With r2SCAN+rVV10, we obtain for O4Sc2Y [Cmmm] a magnetization M of 0.00 μ_B/atom.
With DFT-r2SCAN, we obtain for Ba7Nb4O21Ti2 [R-3m] a magnetization M of 0.00 μ_B/atom.
Calculations on Pd3Se8 [R-3] with r2SCAN+rVV10 yield a magnetization M of 0.00 μ_B/atom.
Calculations on scheelite GeHfO4 with PBE0 yield a magnetization M of 0.00 μ_B/atom.
With DFT-r2SCAN, we obtain for Ti3InC2 [P63/mmc] a magnetization M of 0.00 μ_B/atom.
With r2SCAN+U, we obtain for CaWO4 [I41/a] a magnetization M of 0.00 μ_B/atom.
Calculations on Mg24Zn7SnTe32 [P-43m] with HSEsol yield a magnetization M of 0.00 μ_B/atom.
With DFT-r2SCAN, we obtain for CrInO3 [R3c] a magnetization M of 0.00 μ_B/atom.
Calculations on Si7Sn [P-43m] with r2SCAN+rVV10 yield a magnetization M of 0.00 μ_B/atom.
With DFT-PBEsol, we obtain for Cu4Ti3 [I4/mmm] (remark: the magnetic order is undecided) a magnetization M of 0.00 μ_B/atom.
With r2SCAN+rVV10, we obtain for LiNdS2 [I41/amd] (remark: 4f moments left out) a magnetization M of 0.00 μ_B/atom.
Calculations on HfN6Ti4 [Cmcm] with DFT-r2SCAN yield a magnetization M of 0.00 μ_B/atom.
Calculations on Ca3CuNi4O32S8 [P-1] with r2SCAN+U (remark: the magnetic order is undecided) yield a magnetization M of 0.00 μ_B/atom.
With r2SCAN+rVV10, we obtain for CsSe3Sn [P-1] a magnetization M of 0.00 μ_B/atom.
Calculations on CsCrF4 [P-62m] with r2SCAN+U yield a magnetization M of 0.00 μ_B/atom.
Calculations on Pb2WO5 [C2/m] with DFT-r2SCAN yield a magnetization M of 0.00 μ_B/atom.